CdHg3Zn2S6 [P3m1] by DFT-PBEsol => formation enthalpy -0.5 eV per atom
Ag3HfF7 [Cm], Cl on the F site (site 2 of 5), 3.57% Cl by DFT-PBEsol => unit-cell edge length a 7.518 angstrom, cell length b 7.948 angstrom, c-axis length 6.310 angstrom, mean separation between the doped site and its nearest neighbour (NN) 2.424 angstrom, atomic volume change ΔΩ/Ω_0 2.541 %
LaZnIn [C2/m] by DFT-r2SCAN => unit-cell edge length a 11.29 angstrom, cell length b 4.794 angstrom, c-axis length 8.121 angstrom, calculated density 6.944 g cm⁻³, mean nearest-neighbour (NN) spacing 2.879 angstrom, mean interatomic distance between indium and its 4 nearest neighbouring atoms 2.893 angstrom
Ba2HgSb2 [Cmc21] by DFT-PBEsol => B_0 33 GPa
A15 triniobium aluminide by BLYP => near-Fermi-level density of states (DOS, window half-width ≈ 0.4 eV) 1.282 states/eV per atom
ZrTiN2 [P4mm], C substituting for N (site 1 of 8), 6.25% C by r²SCAN+D3(BJ)-ATM => near-Fermi-level density of states (DOS, window half-width ≈ 0.4 eV) 0.390 states/eV per atom
ordered Cd0.25Zn0.75Te (010) [Cm], 4.4 Å film by DFT-r2SCAN => E_vac − E_CBM 2.9 eV
In6AlP2As5 [R3m] by DFT-r2SCAN => formation enthalpy -0.4 eV per atom
copper nitride [Pm-3m], Pt on the Cu site, 1 in 24 by DFT-HSE06 => calculated maximum bandgap in the neighbourhood of the Fermi energy 0.506 eV, calculated gap between the highest occupied and lowest unoccupied levels 0.000 eV; vs measured: undoped Cu3N (anti-ReO3, Pm-3m): optical gap 1.92 eV (UV-vis absorption)
Sn4Ge4SeTe7 [P1], neutral Sn-on-Te antisite defect (site 6 of 7), 32-atom cell, from the pure elements by PET-MAD-S 1.6 (machine-learned potential) => E_f 1.3 eV
LaPtAs (110) [I41md], 7.4 Å film by DFT-r2SCAN (remark: doubtful: the gap is so narrow that the bands may be crossed or inverted) => calculated lowest direct bandgap 0.226 eV
Pt8Ge (100) [I4/mmm], 12.4 Å film by MACE-MPA-0 (machine-learned potential) => specific surface energy 1.6 J m⁻²